Computed values

## LaGaGeO5 (No. 2)
DFT-r2SCAN results
magnetization M: 0.0 μ_B/atom

## ordered Pt4IrTe1.5Se8.5 (No. 6)
DFT-r2SCAN results
magnetization M: 0.0 μ_B/atom

## TcNi (Pmma)
DFT-r2SCAN results
magnetization M: 0.0 μ_B/atom

## Sc2CuN (No. 107)
DFT-r2SCAN results
magnetization M: 0.0 μ_B/atom

## ScHfN2 (No. 141)
DFT-r2SCAN results
magnetization M: 0.0 μ_B/atom

## NaBiTe2 (No. 166)
r2SCAN+rVV10 results
magnetization M: 0.0 μ_B/atom

## rutile NiF2 (No. 136)
r2SCAN+U results
magnetization M: 0.0 μ_B/atom

## MgB2Se4 (No. 82)
r2SCAN+rVV10 results
magnetization M: 0.0 μ_B/atom

## Sc3CoGa11 (No. 123)
DFT-r2SCAN results
magnetization M: 0.0 μ_B/atom

## InSnBi2 (No. 115)
optB88-vdW results
magnetization M: 0.0 μ_B/atom

## Ho13Cr5Sb6O42 (P1)
r2SCAN+U results
remark: 4f moments left out; the magnetic order is undecided
magnetization M: 0.2 μ_B/atom

## LiIr2SnGe2 (No. 194)
DFT-r2SCAN results
magnetization M: 0.0 μ_B/atom

## PbSc2Te4 (Pnma)
DFT-HSE06 results
magnetization M: 0.0 μ_B/atom

## Ca2PbGe2SiO9 (P-1)
DFT-r2SCAN results
magnetization M: 0.0 μ_B/atom

## weberite-type Y3TaO7 (No. 20)
DFT-r2SCAN results
magnetization M: 0.0 μ_B/atom

## CdSnN2 (No. 166)
r2SCAN+rVV10 results
magnetization M: 0.0 μ_B/atom